{"formula": "rhombohedral Y2Sb2Te3", "sg": "R-3m", "xc": "rVV10", "remark": "without LO-TO splitting", "top optical phonon [cm-1]": 167}
{"formula": "orthorhombic HgHf2C", "sg": "Cmcm", "xc": "PET-OMAD-S (machine-learned potential)", "remark": "without LO-TO splitting", "top optical phonon [cm-1]": 602}
{"formula": "orthorhombic Al2BAs3", "sg": "Imm2", "case": "+0.75% shear strain between [001] and [100]", "xc": "GGA-PBEsol", "remark": "without LO-TO splitting", "top optical phonon [cm-1]": 598}
{"formula": "trigonal SrSiTaVO8", "sg": "P3", "xc": "PET-OMat-S (machine-learned potential)", "remark": "without LO-TO splitting", "top optical phonon [cm-1]": 1037}
{"formula": "InGa6P3As4", "sg": "R3m", "xc": "PET-OMAD-S+D3(BJ) (machine-learned potential)", "remark": "without LO-TO splitting", "top optical phonon [cm-1]": 378}
{"formula": "hexagonal CuCoSb3", "sg": "P63mc", "xc": "MACE-MPA-0 (machine-learned potential)", "remark": "without LO-TO splitting", "top optical phonon [cm-1]": 169}
{"formula": "tetragonal AlPt2Ti", "sg": "P4/mmm", "case": "-2% biaxial strain in the (001) plane", "xc": "EAM (force field)", "remark": "doubtful: it relaxed to a cell whose proportions differ from the given one's by over 8%; without LO-TO splitting", "top optical phonon [cm-1]": 273}
{"formula": "tetragonal GaIn2PSb2", "sg": "I-4m2", "xc": "MACE-MPA-0 (machine-learned potential)", "remark": "without LO-TO splitting", "top optical phonon [cm-1]": 283}
{"formula": "PbZrN2", "sg": "I-42d", "xc": "GGA-PBEsol", "remark": "without LO-TO splitting", "top optical phonon [cm-1]": 758}
{"formula": "tetragonal InCs2I5", "sg": "P4/mmm", "xc": "PET-OMat-S (machine-learned potential)", "remark": "without LO-TO splitting", "top optical phonon [cm-1]": 139}
{"formula": "tetragonal Co5NbTi4", "sg": "P4/mmm", "xc": "SevenNet-0 (machine-learned potential)", "remark": "without LO-TO splitting", "top optical phonon [cm-1]": 207}
{"formula": "CuFe5Se8", "sg": "F-43m", "xc": "PET-OMat-S (machine-learned potential)", "remark": "without LO-TO splitting", "top optical phonon [cm-1]": 259}